DFT results

triclinic MnTa$_{2}$S$_{6}$ (#2) | r2SCAN+rVV10 | magnitude of the Mn spin magnetic moment with spin-orbit coupling 4.13 Bohr magnetons
tetragonal YRhSb$_{2}$ (#129) | DFT (r2SCAN) | absorption cross section per unit volume of a small sphere in water from 400 to 700 nm 20 μm²/μm³ | absorption cross section per unit volume of a small sphere in water from 700 to 1350 nm 5.0 μm²/μm³
monoclinic Ba$_{8}$IrAu$_{2}$ (#12) | r2SCAN+rVV10 | minimum Ba–Ir interatomic distance 2.98 Å | minimum Ba–Au interatomic distance 3.17 Å
orthorhombic Sc$_{2}$ZrRh$_{3}$ (#65) | DFT (r2SCAN) | unscreened Drude plasma frequency ħω_p 5.07 eV | smallest eigenvalue of the unscreened plasma frequency tensor 4.58 eV | lowest plasmon energy ħω_pl 11.23 eV | −Re(ε)/Im(ε) at a wavelength of 633 nm 0.25 | α$_{s}$ (opaque sample) 44 % | fraction of daylight transmitted by a 10-nm-thick film 42 %
rhombohedral SrNi$_{6}$Al$_{12}$ (#166) | DFT (r2SCAN) | ε$_{2}$^inter(0.5 eV) 79 | ε$_{2}$^inter(0.75 eV) 54 | ε$_{2}$^inter(1 eV) 38 | ε$_{2}$^inter(1.25 eV) 36 | ε$_{2}$^inter(1.5 eV) 35 | ε$_{2}$^inter(2 eV) 27
orthorhombic Ti$_{3}$Fe (#71) | DFT (r2SCAN) | atomic volume 15.1 Å³/atom
Ti3AuZn2 (P4/mmm) | DFT (r2SCAN) | reflectivity at 450 nm 51 % | reflectivity at 550 nm 51 % | reflectivity at 633 nm 52 % | reflectivity at 650 nm 52 %
monoclinic CdZn$_{2}$F$_{6}$ (#12) | DFT (r2SCAN) | atomic volume 13.3 Å³/atom
tetragonal ZrNb$_{2}$Mo (#123) | DFT (r2SCAN) | ε$_{2}$^inter(3 eV) 18 | ε$_{2}$^inter(5 eV) 16
hexagonal Sc$_{3}$PtCu$_{2}$In$_{3}$ (#189) | DFT (r2SCAN) | formation energy from the elements -0.60 eV/atom
cubic NdP (#225) | DFT (r2SCAN) | Nd 5d electron count per atom (filled states) 2.0 | P 3p electron count per atom (filled states) 3.9 | E$_{F}$-referenced center of mass of the occupied P 3p partial DOS -1.87 eV
trigonal YCr(PO$_{4}$)$_{2}$ (#164) | r2SCAN+U | principal EFG component V$_{zz}$ at the Y site -13.4 ×10²¹ V/m² | η of the EFG at Y 0.00 | principal EFG component V$_{zz}$ at the Cr site -1.17 ×10²¹ V/m² | η of the EFG at Cr 0.02 | absolute value of the nuclear quadrupole coupling constant of chromium 4.24 MHz | highest Cr NQR frequency 2.12 MHz